First-principles data

DFT (r2SCAN) predicts that H_O in a-InGaZnO4 (cooling rate 270 K/ps) (H attached to Zn (1.66 Å) and a second Zn (1.76 Å), 2.79 Å from the closest O, charge state q = +1) (remark: a learned potential made the glass; this method's wavenumbers just missed their lab check) has a highest harmonic vibrational frequency of H of 1439 cm^-1 and a net Bader charge of H of -0.45 e.
HSE06-D3(BJ) on r2SCAN+rVV10 geometries gives N/SiO2 (one atom on a pristine free-standing hexagonal bilayer) (remark: r2SCAN+rVV10 missed the one such barrier measured; the atom probably desorbs more easily than it passes; partly strain, at r2SCAN+rVV10's lattice constant) a penetration barrier through the sheet from the landing site of 0.41 eV.
hybrid DFT (HSE06) predicts that hydrogen in an interstitial position in HfSiO4 (#141) (total magnetic moment 0 μB for q = +1 and 1 μB for q = 0) (remark: one charge is never the lowest (negative U); the carrier changes its orbital on the way; one vibration describes it poorly; such barriers missed their lab check, and real ones can be far lower) has a ΔEb for hole capture, q = 0 (classical, from potential energy curves along the configuration coordinate) of 0.52 eV.
r2SCAN+rVV10 predicts that the band of the antisymmetric C-H stretch of CH2 bonded to C and N (mixed with the symmetric C-H stretch of CH3 bonded to C; the higher in wavenumber of 2 such; one mode per cell) at the reacting site after the step O-H* + Hf(NEtMe)4 → O-Hf(NEtMe)3* + HNEtMe on alpha-cristobalite SiO2 (101) surface carrying 4.9 × 10¹⁴ single silanols/cm² (cell area 1.6 nm²) (remark: such values missed their lab check in r2SCAN+rVV10; the product may have lower forms) has a harmonic wavenumber of 3016 cm^-1 and a band position with Morse anharmonic correction of 2884 cm^-1.
PBEsol on r2SCAN+rVV10 geometries gives a free-standing (100) film of 8 cation layers cut from cubic (Fm-3m) HfO2 (bare, held to its symmetry) (remark: not checked against measurements) a relative energy of the parent bulk polymorph, referenced to bulk monoclinic P21/c of 203.4 meV per cation.
transition-state theory on ωB97M-V//r2SCAN+rVV10 gives the reaction N-H* + Ru(EtCp)2 → N-Ru(EtCp)* + EtCpH (Ru(EtCp)2 = bis(ethylcyclopentadienyl)ruthenium) at a full inhibitor layer of butanal (bound by butanal → C4H8O*; 0.9 per nm²) on amorphous Si3N4 surface with 4.3 NH2 nm⁻² and 4.3 NH nm⁻² (surface cell area 1.16 nm², p = 10 Pa) (remark: not checked against measurements; its edge-sharing tetrahedra may be unusually reactive; one patch of a glass that a learned potential made; the slab has a lower form; with estimated vibrations) an Arrhenius parameter Ea for the rate constant from the adsorbed state at 250 °C of 2.90 eV, a log10 of the first-order rate constant for reaction of the adsorbed species, in s⁻¹, at 250 °C of -15.0, a log10(k_rev/s⁻¹) at 250 °C of 4.5, an activation energy from the local Arrhenius slope for gaseous product desorption at 250 °C of 0.88 eV, a decadic logarithm of the rate constant for release of the gaseous product from the surface in s⁻¹ at 250 °C of 9.9 and a log10 of the reactive uptake coefficient at 250 °C of -22.7.
HSE06+rVV10 on r2SCAN+rVV10 geometries predicts that Cr single atom on defective free-standing 1H-MoS2 monolayer with a four-atom vacancy (1 Mo + 3 neighbouring S) cut from the upper side (adsorption from the upper side, 77 sheet atoms per supercell) has an E_HOMO − E_vac (atom side) of -6.25 eV and a bottom empty electronic level, measured from the vacuum level on the side where the atom sits of -5.27 eV.
HSE06 on r2SCAN geometries predicts that Si-site Pt impurity at the Frank partial bounding an extrinsic stacking fault in Si (#227) (Burgers vector 1/3⟨111⟩, line along ⟨110⟩, fault plane (111), core structure: 5/7 ring, with every atom fourfold, one defect per 15.4 Å of line) (remark: the same calculation in r2SCAN missed its lab check) has a segregation energy to the dislocation with EF at VBM + 0.19 eV, sign chosen so that positive means attraction of 1.33 eV and a segregation energy to the dislocation with EF at VBM + 0.8 eV, sign chosen so that positive means attraction of 1.67 eV.